{"formula": "monoclinic Co2 Ti5", "sg": "#15", "xc": "DFT (PBEsol)", "remark": "doubtful: it relaxed to a cell whose proportions differ from the given one's by over 8%", "D(E) averaged from about 0.4 eV below to about 0.4 eV above EF [states/eV per atom]": 1.101}
{"formula": "tetragonal Ca3 La1 Mg4", "sg": "#123", "case": "neutral vacancy on the calcium sublattice (site 1 of 2), 32 atoms/cell", "xc": "DFT (r2SCAN)", "D(E) averaged from about 0.4 eV below to about 0.4 eV above EF [states/eV per atom]": 0.911}